Computed values

monoclinic MnCrB8 (space group C2/m); GGA-PBEsol; magnetization M 0.1 μB per atom
β-iron monoboride (space group Pnma), -2.25% biaxial (001) strain at constant perpendicular cell length; GGA-PBE; magnetization M 0.6 μB per atom [observed: unstrained FeB (FeB type, Pnma): saturation moment per atom 0.56 μB (bulk magnetic measurements)]
monoclinic manganese(II) bromide (space group C2/m); DFT-LDA; magnetization M 0.0 μB per atom
tetragonal FeCdO2 (space group P4/mmm); RPBE; magnetization M 1.0 μB per atom
hexagonal Mn3ZnMgO8 (space group P63mc); PBE+U; magnetization M 0.7 μB per atom
orthorhombic chromium(II) chloride (space group Pnn2); GGA-PBEsol; magnetization M 0.0 μB per atom
hexagonal In2CuGeO6 (space group P-6m2); r2SCAN meta-GGA; magnetization M 0.1 μB per atom
NaMnO2 (space group P-1), -1.2% biaxial strain in the (001) plane; PBE+U; magnetization M 0.0 μB per atom
monoclinic TiCrCN (space group Cm), (001) biaxial strain, ε = +3.6%; DFT-LDA; magnetization M 0.0 μB per atom
cubic NiRhMnSi (space group F-43m); GGA-PBEsol; magnetization M 1.0 μB per atom
orthorhombic NiFeB (space group Ima2), (001) biaxial strain, ε = +2.4%; GGA-PBE; magnetization M 0.8 μB per atom
cubic Pt4MoTi (space group F-43m); GGA-PBE; magnetization M 0.2 μB per atom
triclinic Re2O4Cl5 (space group P1), (001) biaxial strain, ε = +1.5%; GGA-PBEsol; magnetization M 0.1 μB per atom
NiAg (space group P-6m2); TPSS (remark: doubtful); magnetization M 0.1 μB per atom
tetragonal Zn4Mn3Mo (space group P4/mmm); r2SCAN meta-GGA; magnetization M 1.3 μB per atom
trigonal VCdAgF6 (space group P-31c); r2SCAN meta-GGA; magnetization M 0.2 μB per atom